breaking of the germanium-hydrogen bond in GeH2(SiH3)-H (a molecular model of SiGe) by the F⁻ ion in water, 3 further explicit waters, etchant at 1 mol/L, direct path with no adduct | ωB97M-V/SMD//B3LYP-D4 (remark: this method missed its lab check; ωB97M-V's barriers for Ge and SiGe are far above those from measured etch rates) | continuum solvation correction ΔΔG_solv to the free-energy barrier at 25 °C: 51.6 kJ/mol | zero-point component ΔE_ZPE of the Gibbs activation energy at 25 °C: -3.6 kJ/mol | ΔH_therm contribution to ΔG‡(25 °C): -0.2 kJ/mol | entropic barrier −TΔS‡ at 25 °C: 49.1 kJ/mol
aqueous cleavage of the Sn-O bond of Sn(CH3)(OH)2-OSn(OH)2CH3 (a cluster model of a tin-oxo resist) by Cl⁻, 3 further explicit waters, etchant at 1 mol/L, a path on which the metal first binds the new group | ωB97M-V/SMD//B3LYP-D4 (remark: this method missed its lab check; the metal has fewer neighbors than in many solids, so may react far more easily than its film; the metal may hold too few waters; ωB97M-V's barriers on metals are below measured ones; forms with a further bridge, which can be much lower, were left out) | continuum solvation correction ΔΔG_solv to the free-energy barrier at 25 °C: -2.6 kJ/mol | ΔH_therm contribution to ΔG‡(25 °C): 1.1 kJ/mol | entropic barrier −TΔS‡ at 25 °C: -2.4 kJ/mol